Computed values

1. 2×1-reconstructed Si(100) with each dimer atom terminated by one H, reaction Si-H* + Si(nPr)Cl3 → Si-Si(nPr)Cl2* + HCl (ligand exchange on a hydrogen-ended surface), cell cross-section 1.18 nm² parallel to the surface: ωB97M-V//r2SCAN+rVV10 (remark: not checked against measurements) energy of adsorption before reaction, with negative values for bound states -0.47 eV, reaction energy ΔE, separated reactants → separated products 0.41 eV, energy of reaction from isolated reactants to adsorbed products, before any product desorbs 0.20 eV, energy of desorption of the gaseous product 0.21 eV